Compound  Space group  System  Method  Remark  Result
alpha-quartz silica  -  cadmium at the silicon position (Cd_Si), μ_tot(q = +1) = 1 μB, μ_tot(q = 0) = 0 μB  HSE06  it has rearranged away from the named sites; the same atoms are lower as another defect  offset ΔQ of the potential energy curve minima for charge states +1 and 0 4.78 amu^½ Å; max. atomic displacement, +1/0 0.39 Å
4H-silicon carbide  -  beryllium at the carbon position (Be_C), at a cubic (k) C lattice site, total spin moment 0 μB in the +4 charge state and 1 μB in the +3 charge state  HISS  it has rearranged away from the named sites; an unsure charge correction; such values missed their lab check  E_em for electron capture at q = +4 (vertical, if radiative) 2.07 eV; vertical electron photoionization energy of the defect in charge state +3 3.17 eV; classical (Franck-Condon) emission energy for radiative hole capture at charge +3 0.51 eV; vertical valence-band-to-defect transition energy, initial charge +4 1.61 eV
rutile TiO2 codoped with 1 Sc_Ti and 1 P_Ti per 8 f.u.  -  most stable of the configurations tested, unstressed, monoclinic Cm, axes as in ideal rutile with a ≤ b  r2SCAN+rVV10  not checked against measurements  unit-cell edge length a 4.598 Å; b lattice parameter 4.598 Å; c-axis lattice constant 2.941 Å; volume per formula unit 31.07 Å³; maximum deviation of the cell angles from 90° 2.1 deg
H/Si(100)-(2×1) at 1 ML coverage (one H on each dimerized Si)  -  band of the antisymmetric Si-O stretch of O bonded to C and Si (mixed with the skeletal bend at Si bonded to C, two O and Si; one mode per cell) at the reacting site after the step Si-H* + Si(nPr)(OMe)3 → Si-Si(nPr)(OMe)2* + MeOH, 1.2 nm² supercell  PBEsol  the product may have lower forms  mean bond distance of the stretching bonds 1.657 Å
aqueous [CoCl5(H2O)]²⁻ ion  -  octahedral coordination, spin singlet  ωB97M-V/SMD//B3LYP-D4 with no outer waters  a closed shell was kept, though an open one is lower; a species may have a lower form  IAO-derived charge on the cobalt atom 1.17 e; mean IAO ligand charge ⟨q(Cl)⟩ -0.66 e; IAO-derived charge of the aquo ligand 0.11 e; max q_IAO(H) 0.416 e
Cu2O(100) with 5.6×10¹⁴ cm⁻² bridging OH (copper native oxide model)  -  reaction [C2H5O]* + Ru(EtCp)2 → EtCp* + [C2H5O]Ru(EtCp) (Ru(EtCp)2 = bis(ethylcyclopentadienyl)ruthenium) at a full inhibitor layer of ethanol (bound by EtOH + OH* → C2H5O* + H2O; 5.6 per nm²), 1.43 nm² surface unit cell  optB88-vdW//r2SCAN+rVV10  not checked against measurements; from a constrained structure, not a true saddle  transition-state level, with the zero of energy at the separated reactants 5.01 eV; activation barrier relative to the adsorbed state 5.79 eV
RuAl6  Cmcm  r2SCAN cell and atomic positions, with c > a > b  PBEsol  -  ballistic-limit conductance per cross-sectional area, current crossing the (001) plane 0.328 ×10¹⁵ S/m²; ballistic-limit conductance per cross-sectional area, current crossing the (100) plane 0.168 ×10¹⁵ S/m²; ballistic-limit conductance per cross-sectional area, current crossing the (010) plane 0.384 ×10¹⁵ S/m²; ballistic-limit conductance per cross-sectional area, current crossing the (110) plane 0.313 ×10¹⁵ S/m²; ballistic-limit conductance per cross-sectional area, current crossing the (101) plane 0.260 ×10¹⁵ S/m²; ballistic-limit conductance per cross-sectional area, current crossing the (011) plane 0.378 ×10¹⁵ S/m²
perovskite polymorph of PbTiO3  -  (001) film at 0% biaxial strain, space group Amm2  r2SCAN+rVV10  not checked against measurements  proportion of the valence band edge derived from oxygen states 0.66; proportion of the valence band edge derived from lead states 0.33; Ti weight at the conduction band minimum (CBM) 0.93; O weight at the conduction band minimum (CBM) 0.07
H-passivated Si(001)-2×1, except at the reaction site, with a single Sn atom in the closest non-bonded top-layer site of the same type  -  reaction Ge2H6(g) → GeH3* + GeH3* (dissociative adsorption) at the two atoms of one dimer (bare Si and bare Si), surface cell area 2.36 nm²  r2SCAN+rVV10  -  length of the shorter of the two newly formed Ge–Si bonds in the product 2.37 Å; R_Ge–Si (product, longer of two bonds formed) 2.37 Å
gaseous GeMe3  -  name: trimethylgermanium  binary-encounter-Bethe (BEB) theory on Hartree-Fock orbitals with an ωB97M-V threshold  not checked against measurements  electron-impact total ionization cross section (TICS) at 50 eV 12.3 Å²; electron-impact total ionization cross section (TICS) at 70 eV 12.7 Å²; electron-impact total ionization cross section (TICS) at 100 eV 12.1 Å²; electron-impact total ionization cross section (TICS) at 200 eV 9.28 Å²; electron-impact total ionization cross section (TICS) at 500 eV 5.29 Å²; electron-impact total ionization cross section (TICS) at 1000 eV 3.17 Å²
bare Ru(0001)  -  bis(cyclopentadienyl)ruthenium adsorbed on a full inhibitor layer of aniline (bound by aniline → C6H6N* + ½ H2; 1.9 per nm²), less one molecule per cell,, 1.57 nm² cell, gas at 10 Pa  transition-state theory on r2SCAN+rVV10  not checked against measurements; with estimated vibrations  log10 θ_eq of the intact molecule at 250 °C, neglecting reactions 0.0
gas-phase reaction CoCp(C2H4)(CO) → CoCp(C2H4) + CO  -  -  r2SCAN-D4//PBE0-D3(BJ)  this method missed its lab check  bond dissociation enthalpy, ΔH_298 177.2 kJ/mol